Computed values

HSE06+D3 predicts that Sn$_{2}$PtS$_{6}$ (C2/m) has a shortest distance from Sn to its first shell of neighbours of 2.538 Å and a longest distance from Sn to its first shell of neighbours of 2.564 Å.